Simulation summary

HSE06 predicts that a sheet of Ti2MoS6 (remark: doubtful: this k-mesh is coarse for a metal) has a workfunction of 5.92 eV. PBEsol predicts that InGeP [P6₃mc, #186] ((112̄0) plane strained biaxially by -4.5%) (remark: doubtful) has a strain energy per atom of 13.11 meV per atom. BEEF-vdW predicts that V₂Ir [Fd3̄m, #227] has a near-Fermi-level density of states (DOS, window half-width ≈ 0.2 eV) of 0.545 states/eV per atom. PBEsol gives URuGa₅ [P4/mmm, #123] a lattice parameter a of 4.289 Å, a unit cell dimension c of 6.673 Å, a crystallographic density Dx of 9.304 g cm⁻³ and an average nearest-neighbor distance ⟨dNN⟩ of 2.641 Å. Measurements on URuGa5 (P4/mmm) find c = 6.8 Å (HoGa5Co type). PBEsol gives Ta₂MnRu [P4/mmm, #123] a volume per atom of 14.7 Å3/atom. MACE-MPA-0 (machine-learned potential) predicts that LiNbO3-type ZnTiO₃ has a volume per atom of 10.7 Å3/atom. r²SCAN+D3(BJ) predicts that C₂H₆Cl₅SeTa [Cmc2₁, #36] has a volume per atom of 17.2 Å3/atom. HSE06 gives Ta5Pt [C2/m] a computed energy gap of 0.00 eV.